Calculated properties

## amorphous InGaZnO4 of low density (5.53 g/cm³), H atom (neighbours Zn at 1.73 Å (which has 4 O), Zn at 1.76 Å (3 O); nearest O at 2.38 and 2.59 Å) at interstitial H (charge 0; as H on metal; nearest metals Zn at 1.7 Å, Zn at 1.8 Å, Ga at 2.6 Å, Ga at 3.3 Å and Zn at 3.3 Å)
HSE06 on r²SCAN geometries results
remark: a learned potential made the glass; this form is never the stable one in HSE06
one-third of the trace of the ¹H hyperfine tensor: 660 MHz
weakest principal hyperfine coupling to the hydrogen-1 nucleus: 657 MHz
¹H HFCC (intermediate-magnitude principal component): 660 MHz
¹H hyperfine coupling tensor principal component (largest in magnitude): 661 MHz

## amorphous oxide with a metal composition of In:Ga:Zn = 1:3:2, H atom (neighbours Ga at 1.56 Å (which has 3 O), Ga at 1.95 Å (3 O); nearest O at 2.52 and 2.66 Å) at an O vacancy holding one H (charge 0; as H on metal; the missing O was bonded to 2 Ga and 1 Zn; nearest metals Ga at 1.7 Å, Zn at 1.9 Å, Ga at 1.9 Å, Ga at 2.9 Å and Zn at 3.5 Å)
DFT-r2SCAN results
remark: not checked against measurements; a learned potential made the glass; this form is never the stable one in HSE06
one-third of the trace of the ¹H hyperfine tensor: 111 MHz
weakest principal hyperfine coupling to the hydrogen-1 nucleus: 103 MHz
¹H HFCC (intermediate-magnitude principal component): 105 MHz
¹H hyperfine coupling tensor principal component (largest in magnitude): 125 MHz

## amorphous oxide with a metal composition of In:Ga:Zn = 1:4:1, H atom (neighbours Ga at 1.70 Å (which has 4 O), Zn at 1.81 Å (3 O); nearest O at 2.53 and 2.58 Å) at an O vacancy holding one H (charge 0; as H on metal; the missing O was bonded to 2 Ga and 1 Zn; nearest metals Ga at 1.8 Å, Ga at 2.0 Å, Zn at 2.1 Å, Ga at 2.9 Å and Ga at 3.6 Å)
DFT-r2SCAN results
remark: not checked against measurements; a learned potential made the glass; it may ionize in a larger cell; this form is never the stable one in HSE06
one-third of the trace of the ¹H hyperfine tensor: 111 MHz
weakest principal hyperfine coupling to the hydrogen-1 nucleus: 107 MHz
¹H HFCC (intermediate-magnitude principal component): 109 MHz
¹H hyperfine coupling tensor principal component (largest in magnitude): 117 MHz

## amorphous In-Ga-Zn oxide (In:Ga:Zn = 1:2:1), H atom (neighbours Zn at 1.78 Å (which has 4 O), Ga at 2.19 Å (5 O); nearest O at 2.11 and 2.59 Å) with the most spin in its sphere at interstitial H (charge 0; as H on metal; nearest metals Zn at 1.8 Å, Ga at 2.2 Å, In at 3.2 Å, In at 3.3 Å and Ga at 3.3 Å)
HSE06 on r²SCAN geometries results
remark: a learned potential made the glass; the structure isn't a minimum in HSE06; this form is never the stable one in HSE06
one-third of the trace of the ¹H hyperfine tensor: 1020 MHz
weakest principal hyperfine coupling to the hydrogen-1 nucleus: 1017 MHz
¹H HFCC (intermediate-magnitude principal component): 1021 MHz
¹H hyperfine coupling tensor principal component (largest in magnitude): 1023 MHz

## amorphous oxide with a metal composition of In:Ga:Zn = 4:1:1, H that isn't a hydroxyl's at interstitial H (charge 0; with a neutral H atom or a hole on O)
DFT-r2SCAN results
remark: a learned potential made the glass; such forms are almost never the stable ones; most sites ionize in HSE06
⟨a_iso(¹H)⟩ over 5 sites: 972 MHz
lowest ¹H A_iso among 5 sites: 844 MHz
max. a_iso(¹H) over 5 sites: 1127 MHz
¹H isotropic HFCC std. dev. (1σ, 5 sites): 118 MHz

## amorphous oxide with a metal composition of In:Ga:Zn = 1:3:6, H atom (neighbours Zn at 1.73 Å (which has 3 O), Ga at 1.85 Å (3 O); nearest O at 2.55 and 2.77 Å) at an O vacancy holding one H (charge 0; as H on metal; the missing O was bonded to 1 Ga and 3 Zn; nearest metals Ga at 1.8 Å, Zn at 1.9 Å, Zn at 2.4 Å, Zn at 2.7 Å and Ga at 2.9 Å)
HSE06 on r²SCAN geometries results
remark: not checked against measurements; a learned potential made the glass; it may ionize in a larger cell; this form is never the stable one in HSE06
one-third of the trace of the ¹H hyperfine tensor: 79.9 MHz
weakest principal hyperfine coupling to the hydrogen-1 nucleus: 73.7 MHz
¹H HFCC (intermediate-magnitude principal component): 74.6 MHz
¹H hyperfine coupling tensor principal component (largest in magnitude): 91.5 MHz

## amorphous ternary oxide containing gallium and zinc in a mole ratio of 5 to 1, H that isn't a hydroxyl's at an O vacancy holding two H (charge +1; with a neutral H atom or a hole on O)
LAK on r²SCAN geometries results
remark: not checked against measurements; a learned potential made the glass; such forms are almost never the stable ones
⟨a_iso(¹H)⟩ over 4 sites: 539 MHz
lowest ¹H A_iso among 4 sites: 4 MHz
max. a_iso(¹H) over 4 sites: 1280 MHz
¹H isotropic HFCC std. dev. (1σ, 4 sites): 612 MHz

## amorphous oxide with a metal composition of In:Ga:Zn = 3:1:1, H atom (neighbours Ga at 1.58 Å (which has 3 O), In at 2.23 Å (4 O); nearest O at 2.29 and 2.47 Å) at an O vacancy holding one H (charge 0; as H on metal; the missing O was bonded to 2 In, 1 Ga and 1 Zn; nearest metals In at 2.0 Å, In at 2.1 Å, In at 2.5 Å, Zn at 2.6 Å and Ga at 3.2 Å)
LAK on r²SCAN geometries results
remark: not checked against measurements; a learned potential made the glass; this form is never the stable one in HSE06
one-third of the trace of the ¹H hyperfine tensor: 45.3 MHz
weakest principal hyperfine coupling to the hydrogen-1 nucleus: 43.6 MHz
¹H HFCC (intermediate-magnitude principal component): 45.2 MHz
¹H hyperfine coupling tensor principal component (largest in magnitude): 47.2 MHz

## amorphous ternary oxide containing indium and gallium in a mole ratio of 3 to 1, H atom (neighbours Ga at 1.66 Å (which has 3 O), In at 1.96 Å (5 O); nearest O at 2.71 and 2.72 Å) at an O vacancy holding one H (charge 0; as H on metal; the missing O was bonded to 2 In and 2 Ga; nearest metals Ga at 2.0 Å, In at 2.3 Å, Ga at 2.4 Å, In at 2.4 Å and Ga at 3.4 Å)
HSE06 on r²SCAN geometries results
remark: not checked against measurements; a learned potential made the glass; it may ionize in a larger cell; this form is never the stable one in HSE06
one-third of the trace of the ¹H hyperfine tensor: 1.8 MHz
weakest principal hyperfine coupling to the hydrogen-1 nucleus: 1.0 MHz
¹H HFCC (intermediate-magnitude principal component): 1.2 MHz
¹H hyperfine coupling tensor principal component (largest in magnitude): 3.1 MHz

## Ga₂O₃ in the amorphous state, H atom (nearest O at 0.979 and 2.42 Å; its O has Ga at 2.11 Å (which has 5 O), Ga at 2.13 Å (5 O), Ga at 2.24 Å (6 O)) at interstitial H (charge 0; as a hydroxyl; nearest metals Ga at 2.2 Å, Ga at 2.6 Å, Ga at 2.7 Å, Ga at 2.7 Å and Ga at 2.7 Å)
LAK on r²SCAN geometries results
remark: not checked against measurements; a learned potential made the glass; this form is never the stable one in HSE06
one-third of the trace of the ¹H hyperfine tensor: -25.6 MHz
weakest principal hyperfine coupling to the hydrogen-1 nucleus: 13.4 MHz
¹H HFCC (intermediate-magnitude principal component): -41.7 MHz
¹H hyperfine coupling tensor principal component (largest in magnitude): -48.4 MHz

## amorphous ternary oxide containing gallium and zinc in a mole ratio of 1 to 1, H atom (neighbours Zn at 1.65 Å (which has 3 O), Zn at 1.73 Å (3 O); nearest O at 2.50 and 2.78 Å) at an O vacancy holding one H (charge 0; as H on metal; the missing O was bonded to 1 Ga and 3 Zn; nearest metals Zn at 1.7 Å, Zn at 2.0 Å, Ga at 2.2 Å, Zn at 2.3 Å and Ga at 3.3 Å)
DFT-r2SCAN results
remark: not checked against measurements; a learned potential made the glass; this form is never the stable one in HSE06
one-third of the trace of the ¹H hyperfine tensor: 8.8 MHz
weakest principal hyperfine coupling to the hydrogen-1 nucleus: 7.5 MHz
¹H HFCC (intermediate-magnitude principal component): 8.3 MHz
¹H hyperfine coupling tensor principal component (largest in magnitude): 10.6 MHz

## amorphous Ga-Zn oxide (Ga:Zn = 2:1), H atom (neighbours Ga at 1.66 Å (which has 3 O), Zn at 1.80 Å (3 O); nearest O at 2.51 and 2.71 Å) at an O vacancy holding one H (charge 0; as H on metal; the missing O was bonded to 2 Ga and 1 Zn; nearest metals Ga at 1.7 Å, Ga at 2.1 Å, Zn at 2.2 Å, Ga at 3.1 Å and Ga at 3.3 Å)
DFT-r2SCAN results
remark: not checked against measurements; a learned potential made the glass; it may ionize in a larger cell; this form is never the stable one in HSE06
one-third of the trace of the ¹H hyperfine tensor: 51.5 MHz
weakest principal hyperfine coupling to the hydrogen-1 nucleus: 46.0 MHz
¹H HFCC (intermediate-magnitude principal component): 46.2 MHz
¹H hyperfine coupling tensor principal component (largest in magnitude): 62.3 MHz

## amorphous ternary oxide containing gallium and zinc in a mole ratio of 1 to 5, H atom (neighbours Zn at 1.60 Å (which has 3 O), Zn at 1.86 Å (4 O); nearest O at 2.54 and 2.59 Å) at an O vacancy holding one H (charge 0; as H on metal; the missing O was bonded to 4 Zn; nearest metals Zn at 1.9 Å, Zn at 1.9 Å, Zn at 1.9 Å, Zn at 2.7 Å and Zn at 2.9 Å)
LAK on r²SCAN geometries results
remark: not checked against measurements; a learned potential made the glass; it may ionize in a larger cell; this form is never the stable one in HSE06
one-third of the trace of the ¹H hyperfine tensor: 84.9 MHz
weakest principal hyperfine coupling to the hydrogen-1 nucleus: 80.2 MHz
¹H HFCC (intermediate-magnitude principal component): 80.9 MHz
¹H hyperfine coupling tensor principal component (largest in magnitude): 93.4 MHz

## amorphous oxide with a metal composition of In:Ga:Zn = 2:1:1, H atom (neighbours Zn at 1.73 Å (which has 4 O); nearest O at 2.36 and 2.38 Å) with the most spin in its sphere at interstitial H (charge 0; as H on metal; nearest metals Zn at 1.7 Å, In at 2.5 Å, Ga at 2.6 Å, In at 2.7 Å and In at 2.7 Å)
LAK on r²SCAN geometries results
remark: a learned potential made the glass; this form is never the stable one in HSE06
one-third of the trace of the ¹H hyperfine tensor: 810 MHz
weakest principal hyperfine coupling to the hydrogen-1 nucleus: 809 MHz
¹H HFCC (intermediate-magnitude principal component): 810 MHz
¹H hyperfine coupling tensor principal component (largest in magnitude): 812 MHz

## amorphous In-Zn oxide (In:Zn = 1:2), H atom (neighbours Zn at 1.62 Å (which has 3 O), Zn at 1.64 Å (3 O); nearest O at 2.60 and 2.81 Å) at an O vacancy holding one H (charge 0; as H on metal; the missing O was bonded to 3 Zn; nearest metals Zn at 1.6 Å, Zn at 1.7 Å, Zn at 2.8 Å, Zn at 3.1 Å and In at 3.2 Å)
LAK on r²SCAN geometries results
remark: not checked against measurements; a learned potential made the glass; this form is never the stable one in HSE06
one-third of the trace of the ¹H hyperfine tensor: 8.8 MHz
weakest principal hyperfine coupling to the hydrogen-1 nucleus: 7.3 MHz
¹H HFCC (intermediate-magnitude principal component): 7.5 MHz
¹H hyperfine coupling tensor principal component (largest in magnitude): 11.7 MHz